| Crystal | Symmetry | Method | Remark | Result |
|---|---|---|---|---|
| La3Tl5 | Cmcm | r2SCAN | - | cell volume per atom 30.2 A^3/atom |
| CaAg2RuF8 | P2/m | r2SCAN | - | average Ag Bader charge 0.84 e; average Ca Bader charge 1.71 e; average Ru Bader charge 2.15 e; average F Bader charge -0.69 e |
| Pu2Si2O7 | C2/m | r2SCAN | - | electron band mass 25.00 m₀ |
| PtAgIn4 | P4/mmm | r2SCAN | - | 5d orbital population per Pt atom (occupied states) 9.0; mean energy of the filled platinum 5d states measured from the Fermi level -3.50 eV; 4d orbital population per Ag atom (occupied states) 9.7; mean energy of the filled silver 4d states measured from the Fermi level -5.63 eV; 5s orbital population per In atom (occupied states) 1.2; mean energy of the filled indium 5s states measured from the Fermi level -5.67 eV |
| Y4PdSeS2 | P2/m | r2SCAN | - | plasma energy ħω_p 3.02 eV; root-mean-square Fermi velocity 4.13 ×10⁵ m/s; ρ_0λ product 23.7 ×10⁻¹⁶ Ω m²; minimum unscreened plasma frequency 2.76 eV; highest plasma frequency ω_p in any direction 3.47 eV; ρλ product along the best axis 19.0 ×10⁻¹⁶ Ω m² |
| PtZn5 | Cmmm | r2SCAN | - | average Pt Bader charge -1.05 e; average Zn Bader charge 0.21 e |
| RhPtZn4 | C2/m | r2SCAN | - | orbital-resolved DOS at E_F for Rh 4d (eV⁻¹ per Rh atom) 0.40; orbital-resolved DOS at E_F for Pt 5d (eV⁻¹ per Pt atom) 0.14; orbital-resolved DOS at E_F for Zn 3d (eV⁻¹ per Zn atom) 0.008 |
| Ba8AuAs5 | I-4 | r2SCAN+rVV10 | - | 4p orbital population per As atom (occupied states) 4.9; occupied As 4p band center relative to the valence band maximum -0.74 eV |
| RbYGeSe3 | P21/m | r2SCAN+rVV10 shifted to the HSE06 gap | - | long-wavelength limit of the optical refractive index n_∞ 2.59; high-frequency dielectric constant 6.72; n at 589 nm 3.09; static electronic birefringence 0.488; double refraction for 589 nm light 1.401; threshold energy for direct absorption of 1 per micrometer 1.67 eV |
| Zr3RhGa3Ge2 | P-62m | r2SCAN | - | orbital-resolved DOS at E_F for Zr 4d (eV⁻¹ per Zr atom) 1.14; orbital-resolved DOS at E_F for Rh 4d (eV⁻¹ per Rh atom) 0.48; orbital-resolved DOS at E_F for Ga 4s (eV⁻¹ per Ga atom) 0.045; orbital-resolved DOS at E_F for Ga 4p (eV⁻¹ per Ga atom) 0.19; orbital-resolved DOS at E_F for Ge 4s (eV⁻¹ per Ge atom) 0.020; orbital-resolved DOS at E_F for Ge 4p (eV⁻¹ per Ge atom) 0.16 |
| SrScMgPt2 | I-4m2 | r2SCAN | metallic, and in good metals electrons carry most of the heat | B/G 2.72; longitudinal sound velocity v_L 3.88 km/s; transverse wave speed c_T 1.93 km/s; average acoustic velocity 2.16 km/s; Debye temperature θ_D 228 K; κ_L,min 0.54 W/m·K |
| RhPtIn2 | P4/mmm | r2SCAN | - | average Rh Bader charge -0.64 e; average Pt Bader charge -0.96 e; average In Bader charge 0.80 e |
| CrAsS | Pca21 | r2SCAN | - | shortest As–S bond length 2.30 Å; shortest Cr–S bond length 2.44 Å |
| PaRu3H | Pm-3m | r2SCAN | - | ε_1 at 633 nm -2.8; optical dielectric constant (imaginary part, 633 nm) 21 |
| C20H28S4 | P-1 | r2SCAN+rVV10 | - | elastic stiffness C11 21.2 GPa; elastic stiffness C12 6.6 GPa; elastic stiffness C13 9.9 GPa; elastic stiffness C22 17.6 GPa; elastic stiffness C23 6.4 GPa; elastic stiffness C33 18.1 GPa |
| Cs2PuCl4F2 | C2/m | r2SCAN+rVV10 | - | net spin moment 0.44 Bohr magnetons per atom |
| WC-type ZrS | - | r2SCAN | - | S NQCC (absolute value) 1.62 MHz; frequency of the uppermost S NQR line 0.809 MHz |
| BaPb3Te4 | Cmmm | r2SCAN+rVV10 | - | occupied Te 5s band center relative to the valence band maximum -10.12 eV; 5p orbital population per Te atom (occupied states) 4.7; occupied Te 5p band center relative to the valence band maximum -1.47 eV |
| NH4Fe(HCO2)Cl2 | C2/c | r2SCAN+U+rVV10 | - | main component V_zz of the EFG tensor at N -0.69 ×10²¹ V/m²; asymmetry parameter η of the N EFG tensor 0.93; N NQCC (absolute value) 0.341 MHz; frequency of the uppermost N NQR line 0.335 MHz; main component V_zz of the EFG tensor at Fe 16.4 ×10²¹ V/m²; asymmetry parameter η of the Fe EFG tensor 0.01 |
| Ba2Pd3ZnSb4 | P-4m2 | r2SCAN+rVV10 | - | CIELAB lightness L* 66; redness (a*) 3; colour coordinate b* -6; CIELAB chroma 7 |
| MgIrSi2 | Cmcm | r2SCAN | - | reflectance at 450 nm 48 %; reflectance at 550 nm 40 %; reflectance at 633 nm 38 %; reflectance at 650 nm 39 % |
| BaIrN | P42/mmc | r2SCAN | - | width of the photon-energy range with hyperbolic dispersion 0.63 eV; average interband dielectric loss factor ε″ over the 800–2500 nm band 8.3 |
| Cs3Pm2AcTe6 | C2/m | r2SCAN+rVV10 | - | valence-band separation E_v1 − E_v2 0.00 eV |
| Ti3Se3S | P63/m | r2SCAN | - | imaginary part of the dielectric constant due to interband transitions at 3 eV 5.8; imaginary part of the dielectric constant due to interband transitions at 5 eV 7.4 |